A surface Zr atom (bonded to 6 O, and to O of the adsorbate; 1.7 Å below the adsorbate-free surface's top heavy atom) beside intact adsorbed acetone on OH-terminated m-ZrO₂(1̄11) (4.5 bridging OH nm⁻²) (coverage 0.75 per nm²) was studied in r2SCAN+rVV10 (remark: a bond of the surface opens), where its shortest Zr–O bond length equals 2.08 Å, its d_max(Zr–O) equals 2.33 Å and its substrate–adsorbate bond distance d(Zr–O) equals 2.03 Å.